Calculated properties

Crystal, System, Functional, Remark, "Arrhenius activation energy of the defect diffusivity (q = +1, 100–400 °C) [eV]", "log10 D0 (cm²/s), q = +1, 100–400 °C"
H_i in a-In-Zn-O (In:Zn = 1:5), 150-atom sample no. 3, HSE06 + transition-state theory with r2SCAN prefactors, "a learned potential made the glass; the activation energy is too high, to judge by measurements", 1.14, -1.2